Calculated properties

Q: What does rev-vdW-DF2 give for CsRbSbTlCl6 in F-43m?
A: The calculated lowest direct bandgap is 1.347 eV.

Q: What does PBE give for indium gallium aluminum antimonide (InGaAlSb3) in P3m1, #156?
A: The heat of formation is -0.13 eV per atom.

Q: What does EAM (force field) give for intermetallic CoAg2Cu in R3m, #160 (-1% uniaxial strain along [0001])?
A: The volume is 14.5 Å³/atom.

Q: What does PBEsol give for TiGeO4 in Pmn21, #31?
A: The density ρ is 5.155 g/cm³, the mean nearest-neighbour distance is 1.904 angstrom, the lattice parameter a is 2.910 angstrom, the b-axis lattice constant is 9.043 angstrom, the cell length c is 4.517 angstrom and the mean Ti-site bond distance (CN = 6) is 1.951 angstrom.

Task: estimate the PBE result for indium scandium nitride (InSc2N3) in Immm, #71 (on the lattice of YSc2N3).
Answer: calculated lowest direct bandgap 1.604 eV

Q: What does LDA give for IrPtNi2Si4 in Pm (remark: doubtful: it includes the strain energy of another functional's geometry)?
A: The heat of formation is -0.65 eV per atom.

Q: What does PET-OMat-S+D3(BJ) (machine-learned potential) give for InGaAl2P4 in R3m (-0.75% uniaxial strain along [0001])?
A: The E(ε) − E(0) is 0.579 meV atom⁻¹ and the longitudinal stress in uniaxial tension (+) or compression (−) is -1.101 GPa.

Task: estimate the HSE06@PBE result for Al3GaP2As2 in Fmm2.
Answer: calculated energy band gap 1.93 eV

Measurements on LiAlH4 (P21/c) find a density of 0.92 g/cm³.
Task: estimate the PBEsol result for lithium aluminum hydride in P-43m, #215.
Answer: lattice parameter a 4.006 angstrom, density ρ 0.980 g/cm³, mean nearest-neighbour distance 1.665 angstrom, d_min(Li–first shell) 1.840 angstrom and longest center-to-vertex distance in the Li coordination polyhedron 1.840 angstrom

Q: What does optB86b-vdW give for selenium in Pbam, #55?
A: The density of states within about 0.2 eV of the Fermi energy is 0.494 states/eV per atom, the average Fermi velocity is 9.661 10⁵ m/s and the ΔE relative to P3221 is 100.7 meV atom⁻¹.

Task: estimate the MACE-MPA-0 (machine-learned potential) result for ordered Zr0.5Hf0.5O2 in P21, #4.
Answer: heat of formation -3.63 eV per atom

Q: What does LDA give for gallium aluminum arsenide (Ga5AlAs6) in R3, #146 (remark: doubtful: it includes the strain energy of another functional's geometry)?
A: The heat of formation is -0.31 eV per atom.

Q: What does HSE06@PBE give for ordered Sn0.5Ge0.5O in P21/m, #11?
A: The calculated lowest direct bandgap is 2.689 eV.

Task: estimate the PBE+D3(BJ) result for ordered In0.25Ga0.75Te in P3m1, #156 (+0.5% uniaxial strain along [1-100]).
Answer: mean transverse strain ε_trans -0.165 %

Q: What does PBEsol give for intermetallic Fe5CoNi4 in P2/m, #10 (-0.5% biaxial strain in the (001) plane)?
A: The volume is 10.7 Å³/atom.

Task: estimate the PET-MAD-S 1.6+D3(BJ) (machine-learned potential) result for BeIBr in Ima2, #46.
Answer: volume 30.7 Å³/atom